crystal & case & method & remark & result \\
\hline
amorphous Ga-Zn-O with Ga:Zn = 5:1 & O atom (bonded to 3 Ga and 1 Zn; 3.29 Å from the defect) at an O vacancy (charge +2; the missing O was bonded to 3 Ga; nearest metals Ga at 1.9 Å, Ga at 2.6 Å, Ga at 2.8 Å, Ga at 3.0 Å and Ga at 3.0 Å) & DFT (r2SCAN) & such values missed their lab check; a learned potential made the glass; includes a lasting rearrangement of the glass & ¹⁷O quadrupole coupling C_Q (eQV_zz/h) 5.03 MHz; EFG asymmetry parameter η 0.62 \\
amorphous InGaZnO4 of low density (5.53 g/cm³) & O atom (bonded to 3 In and 1 Zn; 2.70 Å from the defect) at an O vacancy with one H 2.5 Å away (charge -1; as H on metal; the missing O was bonded to 4 In; the metals nearest to the vacant site are In at 1.9 Å, In at 2.0 Å, In at 2.5 Å, In at 2.7 Å and Ga at 3.6 Å) & HSE06 on r²SCAN geometries & such values missed their lab check; a learned potential made the glass; metals trap two of the electrons, and in HSE06 such forms are almost never as stable as charge +1; includes a lasting rearrangement of the glass & ¹⁷O quadrupole coupling C_Q (eQV_zz/h) 0.76 MHz \\
amorphous In-Zn oxide (In:Zn = 2:1) & O atom (bonded to 1 In and 3 Zn at 1.94 to 2.20 Å), defect-free, quenched sample 7 & DFT (r2SCAN) & such values missed their lab check; a learned potential made the glass & ¹⁷O quadrupole coupling C_Q (eQV_zz/h) 3.74 MHz; EFG asymmetry parameter η 0.17 \\
amorphous InGaZnO_x (In/Ga/Zn molar ratio 1/4/1) & O atom (bonded to 1 Ga and 2 Zn at 1.79 to 1.95 Å), quenched, defect-free, sample ID 7 & DFT (r2SCAN) & such values missed their lab check; a learned potential made the glass & ¹⁷O quadrupole coupling C_Q (eQV_zz/h) 3.55 MHz; EFG asymmetry parameter η 0.74 \\
amorphous In-Ga-O with In:Ga = 1:5 & O atom (of a hydroxyl; neighbours Ga at 2.00 Å (which has 5 O), In at 2.17 Å (6 O), In at 2.43 Å (5 O); H at 0.981 Å; 0.98 Å from the defect) at an O vacancy holding two H (charge +2; as one H on metal and a hydroxyl; the missing O was bonded to 3 Ga; nearest metals Ga at 1.9 Å, Ga at 2.2 Å, Ga at 2.3 Å, In at 3.5 Å and Ga at 3.7 Å) & HSE06 on r²SCAN geometries & such values missed their lab check; a learned potential made the glass & ¹⁷O quadrupole coupling C_Q (eQV_zz/h) 5.28 MHz; EFG asymmetry parameter η 0.71 \\
amorphous In-Ga-O with In:Ga = 1:1 & O atom (bonded to 1 In and 2 Ga at 1.84 to 2.11 Å), quenched, defect-free, sample ID 7 & DFT (r2SCAN) & such values missed their lab check; a learned potential made the glass & ¹⁷O quadrupole coupling C_Q (eQV_zz/h) 5.95 MHz; EFG asymmetry parameter η 0.53 \\
amorphous InGaZnO_x (In/Ga/Zn molar ratio 2/1/3) & O atom (bonded to 2 In and 2 Zn; 3.21 Å from the defect) at an O vacancy holding one H (charge -1; as H on metal; the missing O was bonded to 1 In and 3 Zn; nearest metals Zn at 2.0 Å, Zn at 2.2 Å, In at 2.2 Å, Zn at 2.4 Å and Zn at 3.2 Å) & DFT (r2SCAN) & such values missed their lab check; a learned potential made the glass; it may ionize in a larger cell; metals trap two of the electrons, and in HSE06 such forms are almost never as stable as charge +1 & ¹⁷O quadrupole coupling C_Q (eQV_zz/h) 4.03 MHz; EFG asymmetry parameter η 0.60 \\
amorphous Ga-Zn-O with Ga:Zn = 1:5 & O atom (bonded to 1 Ga and 3 Zn; 3.77 Å from the defect) at interstitial H (charge -1; as a hydroxyl; nearest metals Zn at 2.4 Å, Zn at 2.5 Å, Zn at 2.5 Å, Zn at 2.8 Å and Zn at 3.1 Å) & DFT (r2SCAN) & such values missed their lab check; a learned potential made the glass; it may ionize in a larger cell; metals trap two of the electrons, and in HSE06 such forms are almost never as stable as charge +1 & ¹⁷O quadrupole coupling C_Q (eQV_zz/h) -2.65 MHz; EFG asymmetry parameter η 0.87 \\
amorphous In-Ga oxide (In:Ga = 1:2) & O atom (bonded to 1 In and 2 Ga; 2.72 Å from the defect) at interstitial H (charge -1; as a hydroxyl; nearest metals Ga at 2.4 Å, Ga at 2.5 Å, Ga at 2.5 Å, In at 2.9 Å and Ga at 3.2 Å) & LAK on r²SCAN geometries & such values missed their lab check; a learned potential made the glass; metals trap two of the electrons, and in HSE06 such forms are almost never as stable as charge +1 & ¹⁷O quadrupole coupling C_Q (eQV_zz/h) -5.92 MHz \\
amorphous InGaZnO_x (In/Ga/Zn molar ratio 3/2/1) & O atom (bonded to 3 In and 1 Ga; 3.57 Å from the defect) at interstitial H (charge +1; as a hydroxyl; nearest metals In at 2.6 Å, In at 2.6 Å, Ga at 2.6 Å, Ga at 2.7 Å and In at 3.0 Å) & HSE06 on r²SCAN geometries & such values missed their lab check; a learned potential made the glass & ¹⁷O quadrupole coupling C_Q (eQV_zz/h) -2.70 MHz \\
amorphous Ga-Zn oxide (Ga:Zn = 1:2) & O atom (bonded to 2 Ga and 2 Zn; 3.63 Å from the defect) at an O vacancy holding one H (charge -1; as H on metal; the missing O was bonded to 1 Ga and 2 Zn; nearest metals Zn at 1.5 Å, Ga at 1.6 Å, Zn at 1.9 Å, Ga at 3.2 Å and Zn at 3.2 Å) & DFT (r2SCAN) & such values missed their lab check; a learned potential made the glass; metals trap two of the electrons, and in HSE06 such forms are almost never as stable as charge +1; the sign means little, as η is near 1 & ¹⁷O quadrupole coupling C_Q (eQV_zz/h) -1.81 MHz; EFG asymmetry parameter η 0.97 \\
amorphous InGaZnO_x (In/Ga/Zn molar ratio 2/3/1) & O atom (bonded to 2 In and 1 Zn; 3.01 Å from the defect) at an O vacancy holding one H (charge +1; as H on metal; the missing O was bonded to 1 In, 2 Ga and 1 Zn; nearest metals Ga at 1.8 Å, Zn at 2.2 Å, In at 2.4 Å, Ga at 3.1 Å and Zn at 3.5 Å) & HSE06 on r²SCAN geometries & such values missed their lab check; a learned potential made the glass; includes a lasting rearrangement of the glass & ¹⁷O quadrupole coupling C_Q (eQV_zz/h) 5.50 MHz \\
amorphous InGaZnO_x (In/Ga/Zn molar ratio 10/1/1) & O atom (neighbours Ga at 1.88 Å (which has 3 O), In at 2.10 Å (5 O), In at 2.14 Å (5 O); 2.59 Å from the defect) at an O vacancy with one H 2.7 Å away (charge -1; as H on metal; the missing O was bonded to 3 In; the metals nearest to the vacant site are Ga at 1.6 Å, In at 2.1 Å, In at 2.1 Å, In at 2.2 Å and In at 3.9 Å) & HSE06 on r²SCAN geometries & such values missed their lab check; a learned potential made the glass; it may ionize in a larger cell; metals trap two of the electrons, and in HSE06 such forms are almost never as stable as charge +1 & ¹⁷O quadrupole coupling C_Q (eQV_zz/h) 4.89 MHz; EFG asymmetry parameter η 0.80 \\
glassy Ga$_{2}$O$_{3}$ & O atom (neighbours Ga at 1.83 Å (which has 5 O), Ga at 1.92 Å (5 O), Ga at 1.96 Å (5 O); 2.17 Å from the defect) at an O vacancy holding one H (charge +1; as H on metal; the missing O was bonded to 3 Ga; nearest metals Ga at 1.6 Å, Ga at 2.8 Å, Ga at 3.0 Å, Ga at 3.1 Å and Ga at 3.3 Å) & HSE06 on r²SCAN geometries & such values missed their lab check; a learned potential made the glass & ¹⁷O quadrupole coupling C_Q (eQV_zz/h) 2.66 MHz; EFG asymmetry parameter η 0.89 \\
amorphous InGaZnO_x (In/Ga/Zn molar ratio 1/2/1) & O atom (bonded to 2 In and 2 Ga; 3.96 Å from the defect) at interstitial H (charge +1; as a hydroxyl; nearest metals Ga at 2.4 Å, Zn at 2.6 Å, Ga at 2.7 Å, Ga at 3.3 Å and In at 3.4 Å) & LAK on r²SCAN geometries & such values missed their lab check; a learned potential made the glass & ¹⁷O quadrupole coupling C_Q (eQV_zz/h) 2.72 MHz \\
amorphous In-Zn oxide (In:Zn = 1:2) & O atom (bonded to 3 In; 3.32 Å from the defect) at an O vacancy (charge 0; the missing O was bonded to 2 In and 2 Zn; nearest metals In at 1.8 Å, Zn at 1.8 Å, Zn at 2.5 Å, In at 2.7 Å and Zn at 3.1 Å) & HSE06 on r²SCAN geometries & such values missed their lab check; a learned potential made the glass; the sign means little, as η is near 1 & ¹⁷O quadrupole coupling C_Q (eQV_zz/h) 4.01 MHz \\